Calculated properties

1. GeZr2O6 in C222: SevenNet-l3i5 (machine-learned potential) (remark: without LO-TO splitting) highest-frequency Γ mode without LO–TO splitting 941 1/cm
2. ZrAl2CaO6 in R32: DFT (PBE) (remark: without LO-TO splitting) highest-frequency Γ mode without LO–TO splitting 758 1/cm
3. NbLaC2 in P4/mmm, with the lattice vectors of ScNbC2: MACE-MPA-0 (machine-learned potential) (remark: without LO-TO splitting) highest-frequency Γ mode without LO–TO splitting 672 1/cm
4. NiCu3 in Pm-3m, on the lattice of PtCu3: EAM (force field) (remark: without LO-TO splitting) highest-frequency Γ mode without LO–TO splitting 279 1/cm